First-principles data

amorphous In-Ga-Zn oxide (In:Ga:Zn = 1:3:6), Ga atom (neighbours O at 1.83, 1.84 and 1.90 Å; H at 1.61 Å; nearest metal Zn at 2.99 Å; 1.61 Å from the defect) at an O vacancy holding one H (charge +1; as H on metal; the missing O was bonded to 2 Ga and 2 Zn; nearest metals Zn at 1.8 Å, Ga at 1.9 Å, Ga at 2.4 Å, Zn at 2.4 Å and Ga at 3.5 Å) / LAK ΔSCF on r2SCAN geometries (remark: not checked against measurements; a learned potential made the glass; without the cell's charged background, about 0.2 eV higher per unit of positive charge) / XPS chemical shift ΔEb of the Ga 2p level relative to its mean in the defect-free film 0.56 eV
inward diffusion of oxygen at the Si-terminated (011) face of RhSi with the MnP structure, b < a < c setting, least strongly bound atom of a 5.1 nm⁻² O adlayer (4/cell), the rest staying adsorbed, lowest-energy surface site → lowest-energy site ≤ 2.15 Å deep / BEEF-vdW on rescaled rev-vdW-DF2 geometries (remark: not checked against measurements; metastable, as a structure with a displaced host atom lies lower; the saddle leads to a state with a displaced host atom) / zero-point-exclusive overall barrier height 1.78 eV
amorphous InGaZnO4 with 6.9 OH/nm², band of the O-H stretch of hydrogen-bonded OH bonded to Ga and In (one mode per cell) at the reacting site before the step O-SiH2(NHtBu)* + H2O → O-SiH2(OH)* + tBuNH2 (earlier: SiH2(NHtBu)2 binds at O-H and loses NHtBu as tBuNH2), 1.2 nm² surface cell / GGA-PBEsol (remark: not checked against measurements; one small patch, and a learned potential made the glass; rough, from few k-points) / IR intensity per cell summed over both in-plane directions 2000 km/mol
hydroxylated monoclinic HfO2(001) surface (7.6 bridging OH/nm²), C atom (in CH3AlCl; bonded to 3 H and Al) of the adsorbed product of the step O-H* + AlMe2Cl → O-AlMeCl* + CH4, surface coverage 0.95 nm⁻² / r2SCAN ΔSCF on r2SCAN+rVV10 geometries (remark: not checked against measurements; the product may have lower forms) / C 1s binding energy shift relative to C bonded to 3 H and Al in gas-phase AlMe2Cl -1.84 eV / initial-state C 1s CLS vs. C bonded to 3 H and Al in gas-phase AlMe2Cl -0.88 eV / final-state relaxation contribution to the C 1s BE shift with respect to the C atom bonded to 3 H and Al in the gas-phase dimethylaluminum chloride molecule -0.96 eV
o-phase Hf0.5Zr0.5O2 with W(001) top and bottom electrodes and 6.0 added O per nm², W atom (bonded to 1 H at 1.86 Å and 10 W at 2.69 to 3.28 Å; bonded to the added H; 3.1 Å into the electrode from the electrode's outer plane that the polarization points towards) at interstitial H (3.1 Å into the electrode from the electrode's outer plane that the polarization points away from) in a stack / r²SCAN (remark: one small model of the interface; the stack has a lower, rebuilt form) / Bader partial charge q of tungsten (ground state) 0.15 e
AlAs [F-43m], in shear on (001) along [110], other stresses relaxed / r²SCAN / bond distance r_Al–As (bond with the largest elongation, shear strain 38.5%) 2.925 Å
the reaction Zr(CH3O)(MeCp)2(CH3)* + H* → Zr(CH3O)(MeCp)2* + CH4* on Si-terminated ZrSi2(021) (axes c < a < b) / rev-vdW-DF2 (remark: this method missed its lab check; the saddle is only one stage's, and another may be higher; DFT didn't follow the whole path) / transition-state energy relative to the separately adsorbed reactants 1.63 eV
amorphous 1:4:1 indium-gallium-zinc oxide, O atom (bonded to 1 Ga and 2 Zn; 3.75 Å from the defect) at an O vacancy (charge +2; the missing O was bonded to 2 Ga and 1 Zn; nearest metals Zn at 2.0 Å, Ga at 2.4 Å, Ga at 3.0 Å, Zn at 3.5 Å and In at 3.6 Å) / r²SCAN (remark: such values missed their lab check; a learned potential made the glass) / ¹⁷O NMR quadrupolar coupling parameter C_Q 4.55 MHz / asymmetry parameter of the nuclear quadrupole interaction 0.52
otherwise adsorbate-free Ge(001)-(2×1), reaction I* + H* → HI(g) (recombinative desorption) at the two atoms of one dimer (Ge-I and Ge-H), 2.56 nm² supercell / RPBE//r2SCAN+rVV10 (remark: not checked against measurements) / overall reaction energy, products separated 1.51 eV
hexagonal La2O3 [P-3m1], Cr on La's site, charge +1, spin 1, about C3v symmetry, nucleus: La with 7 O at 2.33 to 2.69 Å, 3.38 Å from the atom with the most spin, mean of 3 alike / HSE06 / local spin population from Voronoi analysis 0.003 electrons / s-orbital spin population in the atom's PAW sphere 0.001 electrons / p-orbital spin population in the atom's PAW sphere 0.001 electrons / d-orbital spin population in the atom's PAW sphere 0.001 electrons
Al,Cl-codoped polar orthorhombic ZrO2 (Pca2₁) with Al on 3.12% of cation sites and Cl on 1.56% of anion sites, zero stress, single Zr31AlO63Cl SQS, single domain, axis 1 ∥ long axis, axis 3 ∥ P (fluorite reference) / r²SCAN (remark: not checked against measurements) / stiffness coefficient C11 311 GPa / stiffness coefficient C22 376 GPa / stiffness coefficient C33 373 GPa / stiffness coefficient C23 123 GPa / stiffness coefficient C13 86 GPa / stiffness coefficient C12 119 GPa
bare MgO(100), ordered monolayer of the phosphonic acid C8H19O3P (R-PO(OH)2 → RPO3H* + H*, R = octyl, H* on a surface anion), 4.55 molecules per nm², 2 per cell / rev-vdW-DF2 (remark: not checked against measurements; protons moved, so the layer isn't quite the equation's product; the molecules pull a cation off the surface, and may etch it) / reaction energy per molecule relative to the uncoated surface and gas-phase molecules (negative = favorable) -3.15 eV / reaction energy per unit area relative to the uncoated surface and gas-phase molecules (negative = favorable) -14.3 eV/nm²
α-cristobalite SiO2(101) surface with 4.9 single silanol groups per nm², band of the antisymmetric C-H stretch of CH3 bonded to C (6 modes per cell) at the reacting site after the step O-H* + Hf(OEt)4 → O-Hf(OEt)3* + EtOH, 1.6 nm² surface cell / GGA-PBEsol (remark: not checked against measurements; the product may have lower forms) / IR band intensity per simulation cell (electric field along the surface normal) 27 km/mol
an intermediate of the gas-phase oxidative addition RhCl3 + N2H4 → Rh(NH2)2Cl3, singlet, with both the old and the new bonds / ωB97X-D3(BJ) / length of the nitrogen–nitrogen bond that breaks during the reaction 1.40 Å / Mayer bond order of the N-N bond cleaved in the reaction 1.09 / bond distance d_Rh–N of the shorter bond created by the reaction 1.93 Å / bond order from Mayer analysis of the shorter Rh–N bond formed on going from reactants to products 0.74 / internuclear distance R(Rh–N) for the longer bond formed on going from reactants to products 2.06 Å / rhodium–nitrogen Mayer bond order for the longer bond formed during the reaction 0.53
Pt [Fm-3m], under (110)[1-10] shear, all other stress components relaxed / r²SCAN (remark: this method missed its lab check; a lower, probably false magnetic state was set aside; sensitive to the electronic smearing; in r2SCAN an instability sets in before the peak) / theoretical shear strength at the first true-stress peak 4.04 GPa / normalized ideal shear strength τ_max/G 0.094
isolated Rh_ad on pseudomorphic Rh_2ML/Cu(111) / transition-state theory on RPBE (remark: not checked against measurements; the adatom is partly embedded, or the surface buckles under it; probably depends on the cell's size; the added element's arrangement is assumed; the prefactor is assumed, and may be tenfold off; only a scale, as the barrier is under 3 kT) / surface-diffusion hop rate per path, second-lowest-barrier direction, 250 °C 8.1e+11 s⁻¹ / surface-diffusion hop rate per path, second-lowest-barrier direction, 400 °C 1.9e+12 s⁻¹